{"compound": "YZnNiPb2", "space_group": "I-4m2", "method": "HSE06", "density of states within about 0.2 eV of the Fermi energy [states/eV per atom]": 0.212}
{"compound": "Ti4N4At3Br", "space_group": "Fmm2", "method": "rVV10", "computed energy band gap [eV]": 0.00}
{"compound": "RbAuH2", "space_group": "R-3m", "method": "PET-MAD-S 1.6 (machine-learned potential)", "remark": "doubtful: it relaxed to a cell whose proportions differ from the given one's by over 8%", "formation energy [eV/atom]": -0.24}
{"compound": "BeSe", "space_group": "P4_2/mnm", "method": "mBJ", "computed energy band gap [eV]": 3.81, "experiment": "BeSe (adamantine, F-43m): band gap = 4.3 eV (300 K)"}
{"compound": "TaAu2Cu", "space_group": "P4mm", "method": "PBEsol", "elastic stiffness c33 [GPa]": 215.2, "elastic stiffness c44 [GPa]": 72.80, "orientationally averaged unscreened plasma frequency [eV]": 6.003, "in-plane Drude plasma frequency [eV]": 6.665, "Drude plasma energy ħω_p along the c axis [eV]": 4.390, "direction-averaged ρλ [10⁻¹⁶ Ω m²]": 8.726}
{"compound": "Be4Zn4S5Se3", "space_group": "P3m1", "method": "r²SCAN", "remark": "doubtful", "lattice contribution to the c-axis thermal conductivity at 300 K [W m⁻¹ K⁻¹]": 9.658}
{"compound": "V5Co", "space_group": "P4/mmm", "method": "HSE06", "cell volume per atom [Å³/atom]": 12.4}
{"compound": "PtRhB2", "space_group": "I-4m2", "system": "P = 4.5 GPa", "method": "PBEsol", "density of states within about 0.2 eV of the Fermi energy [states/eV per atom]": 0.482, "Fermi velocity averaged over the Fermi surface [10⁵ m/s]": 4.741}
{"compound": "NaMg2AlS4", "space_group": "I-42m", "method": "r2SCAN+D3(BJ)", "remark": "without LO-TO splitting", "top zone-centre optical mode [cm⁻¹]": 450}
{"compound": "Rb2BaSrSb2", "space_group": "P-4m2", "method": "HSE06", "formation energy [eV/atom]": -0.79}
{"compound": "CdHgZn3Se5", "space_group": "Imm2", "method": "r²SCAN", "electron effective mass [mₑ]": 0.09}
{"compound": "Y2Ni2Ga", "space_group": "Immm", "method": "r²SCAN", "cell volume per atom [Å³/atom]": 18.4}